At the PET-MAD-S 1.6 (machine-learned potential) level, RaCd₂Sb₂ (P3̄m1) shows a c44 of 9.82 GPa, a ν (Hill average) of 0.315, a longitudinal wave velocity of the polycrystalline aggregate of 3.046 km/s, a transverse sound velocity vt of the polycrystalline aggregate of 1.584 km/s and a θD from elastic constants of 162.6 K. According to DFT-PBEsol, the (101) face of Pr₂O₂Te (praseodymium oxytelluride) (I4/mmm) (3.8 Å thin film) has a DOS within ~0.2 eV of EF of 2.508 states/eV per atom, a near-EF spin polarization of 100 % and a largest atomic spin magnetic moment of 1.840 Bohr magnetons. According to DFT-r2SCAN, a tin-for-zinc substitution (Sn_Zn) (site 3 of 4) in Mg₃RhZn₈ (R3m) (doped with 12.5% tin) has a mean dopant-site bond length (CN = 12) of 3.031 Å and a per-atom volume change ΔV/V0 of 13.04 %. According to PET-MAD-S 1.6 (machine-learned potential), HfTaNb (I4mm) (remark: without LO-TO splitting) has a highest phonon wavenumber at q = 0 (without LO–TO splitting) of 174 cm⁻¹. According to DFT-PBEsol, Ga substituting for Sb in famatinite Cu3SbS4 (I-42m) (1 in 4) has a DOS within ~0.4 eV of EF of 0.399 states/eV per atom. According to DFT-PBEsol, Cs₅H₄Br (C2/m) has a θD from elastic constants of 134.7 K. At the DFT-PBEsol level, a neutral tellurium-on-silver antisite (Te_Ag) in AgTl₃Te₂ (P2₁/c) (24-site supercell) shows a computed energy gap between occupied and unoccupied states of 0.000 eV. At the DFT-PBEsol level, a two-dimensional (2D) nanosheet of PtTa₂S₄Se₂ shows a DOS within ~0.4 eV of EF of 0.147 states/eV per atom. According to DFT-PBEsol, Hf₂TiIrO₈ (Cmm2) (remark: doubtful) has a frequency of the lowest Γ-point optical mode (negative values denote imaginary frequencies) of 91.67 cm⁻¹. At the DFT-HSE06 level, NbWMo₄(100) (Cmm2) (9.5 Å thin film) shows a vacuum work function of 3.96 eV. At the DFT-HSE06 level, Ca₂PtAu (Fm3̄m) shows a DOS within ~0.4 eV of EF of 0.389 states/eV per atom. At the r2SCAN+rVV10 level, a neutral iridium-on-sodium antisite (Ir_Na) in NaRaIrH₆ (F4̄3m) (36-site supercell) shows a net μ_spin per cell of 2 Bohr magnetons and a largest atomic spin magnetic moment of 1.748 Bohr magnetons. According to PBEsol+DMFT, Rb₂MnHgCl₆ (R3̄) (remark: not the ground state) has a maximum long-time d-shell magnetic moment in the paramagnetic phase of 4.826 Bohr magnetons and a largest instantaneous d-electron local moment of 4.845 Bohr magnetons. According to DFT-PBEsol, TiZnGa (P6̄m2) has a cell volume per atom of 14.8 Å³ per atom. According to HSE12, a two-dimensional (2D) nanosheet of As₂O₃ (arsenic trioxide) (P2₁) (number of layers: 1) has a VBM depth below vacuum of 7.07 eV. According to AM05, MoSi₃C₄ (P1) has a DOS within ~0.4 eV of EF of 0.339 states/eV per atom. According to vdW-DF3-opt1, a cadmium-for-magnesium substitution (Cd_Mg) in Mg₂Rh₅ZnB₂ (P4/mbm) (on 1 of 8 sublattice sites) (remark: doubtful: it includes the strain energy of another functional's geometry) has a substitution energy E_sub of 1.09 eV. According to r2SCAN+rVV10, T′-La438 has a DOS within ~0.4 eV of EF of 0.228 states/eV per atom. At the DFT-HSE06 level, AgZnVO₄(100) (I4̄) (10.1 Å thin film) shows an E_surf of 0.44 J m-2. At the SOGGA level, Pb substituting for Ge (site 1 of 3) in La2Cu3GaGe4 (P-4m2) (1 in 16) (remark: doubtful: it includes the strain energy of another functional's geometry) shows a substitution energy E_sub of 1.17 eV. According to DFT-HSE06, a neutral C interstitial in Ti4TaC4 (I4/m) (36-atom cell) has a DOS within ~0.4 eV of EF of 0.225 states/eV per atom. According to HISS, Fr₂TaOCl₅(100) (I4mm) (10.6 Å thin film) has an EA of 3.46 eV. According to HSEsol, Ba3Sr2CaO6 (P-62m) (remark: doubtful: it includes the strain energy of another functional's geometry) has a mixing energy relative to BaSrO₂ and BaCaO₂ in the P6̄m2 structure of 3.449 meV/atom. At the DFT-HSE06 level, BeZnSe₂(010) (Pmn2₁) (7.6 Å thin film) shows a computed Eg^dir of 3.570 eV. According to DFT-r2SCAN, InAl₅N₄As₂ (R3) has a lattice constant a of 6.016 Å and a lattice parameter c of 18.11 Å. According to DFT-PBEsol, W₃RuIr₂ (P4/mmm) has a computed band gap Eg of 0.00 eV. At the r2SCAN+rVV10 level, a neutral Pt vacancy (site 2 of 5) in Pt5Se9Te (P1) (30-atom cell, from the pure elements) shows a formation energy E_f of 3.04 eV. According to DFT (LDA), Hf₅Ti₃Zn₂ (Amm2) has a DOS within ~0.4 eV of EF of 1.194 states/eV per atom. At the DFT-PBEsol level, Na₄GaI₅(100) (C2/m) (19.7 Å thin film) shows an EA of 2.18 eV. According to GW (G0W0@r2SCAN), Zn₂SSe (Pmn2₁) has a computed band gap Eg of 2.96 eV. According to PET-OMat-S (machine-learned potential), Zn substituting for Cu in Cs4Cu2SbBi (Amm2) (1 in 8) has a substitution energy E_sub of -0.04 eV. At the DFT-r2SCAN level, the neutral tellurium self-interstitial (Teᵢ) in Sr₄Te₃ (R3̄m) (28-atom host supercell, Sr-rich regime) (remark: doubtful) shows a formation energy E_f of -0.13 eV.